DFT results

Fe4RuTi5 [P4/mmm] (+1.6% uniaxial strain along [110]) was studied in r²SCAN, where its volume equals 13.2 Å³ per atom.
S2Se4W3 [P3m1] (+0.5% uniaxial strain along [11-20]) was studied in r2SCAN+D3(BJ), where its mean electron mass equals 0.40 electron masses.
Fe2NNiPt [P4/mmm] was studied in rVV10, where its orbital moment of the most magnetic element equals 0.045 μB, its Poisson's ratio (Hill average) equals 0.327, its longitudinal speed of sound in a polycrystal equals 5.388 km/s, its transverse speed of sound in a polycrystal equals 2.730 km/s and its elastic Debye temperature equals 402.7 K.
Pd8SSe7 [P1] (at 3 GPa) was studied in r²SCAN, where its volume equals 19.2 Å³ per atom.